With DFT-PBE, we obtain for ZnSiSb2 in No. 160 a theoretical band gap of 0.00 eV.
With DFT-PBEsol, we obtain for rock-salt ScS in Fm-3m a formation energy of -2.03 eV per atom. Experiment gives it a formation enthalpy of -413 kJ/mol (NaCl type, 298 K).
Calculations on Pb2SbTaO6 in No. 38 with DFT (r2SCAN) yield a theoretical band gap of 0.74 eV.
Calculations on InBC in P-6m2 with DFT (LDA) (remark: without LO-TO splitting) yield a highest zone-center phonon frequency of 1004 cm⁻¹.
With LAK, we obtain for GeWO5 in Amm2 a density of states within about 0.2 eV of the Fermi level of 0.101 states/eV per atom.
Calculations on Ga4Al2P5As in No. 25 with hybrid DFT (HSE06) yield a theoretical band gap of 2.11 eV.
With SevenNet-0 (machine-learned potential), we obtain for Sr2ZrSnO6 in P4/mmm a formation energy of -2.73 eV per atom.
Calculations on Fe3C in No. 62 (biaxially strained by +1.5% in the (100) plane) with WC yield a density of states within about 0.4 eV of the Fermi level of 0.965 states/eV per atom, a spin polarisation near the Fermi level of -3.39 % and a largest spin moment on one atom of 1.825 μB.
With DFT-PBE, we obtain for BaSrZr2O6 in No. 123 a shear modulus (Hill average) of 91.21 GPa, a Young's modulus (Hill average) of 227.9 GPa, an elastic constant C11 of 301.4 GPa, an elastic constant C12 of 78.06 GPa and an elastic constant C13 of 76.12 GPa.
With PET-OMat-S (machine-learned potential), we obtain for LiAlSe2 in No. 166 a formation energy of -1.01 eV per atom.
With DFT (r2SCAN), we obtain for ZnNi4O7 in No. 15 a net magnetic moment of 0.00 μB per atom.
With rev-vdW-DF2, we obtain for MgZn2Te3 in No. 8 (uniaxial strain ∥ [100]: +3%) a theoretical band gap of 1.11 eV.